DFT results

r2SCAN+rVV10 run on polar orthorhombic (Pca21) Hf0.5Zr0.5O2 with Sr on 3.12% of the cation sites and compensating vacancies on 1.56% of the O sites, (001) film at -2% biaxial strain, one quasi-random Zr16Hf15SrO63 cell, uniform polarization reversal through the tetragonal structure (remark: this method missed its lab check; real films switch at far lower fields) finished: intrinsic coercive field from the path's steepest slope (forward) = 11.3 MV/cm, intrinsic coercive field from the path's steepest slope (backward) = 6.5 MV/cm
PBEsol run on polar o-HfO₂ with 6.25% of the cations replaced by Y and 1.56% of the O sites left vacant as compensation, (001) film at +1% biaxial strain, one quasi-random Hf30Y2O63 cell, uniform polarization reversal through the tetragonal structure (remark: the same calculation in r2SCAN+rVV10 missed its lab check; the tetragonal structure is no minimum here, so the path may pass by others; real films switch at far lower fields) finished: intrinsic coercive field from the path's steepest slope (forward) = 13.7 MV/cm, intrinsic coercive field from the path's steepest slope (backward) = 12.2 MV/cm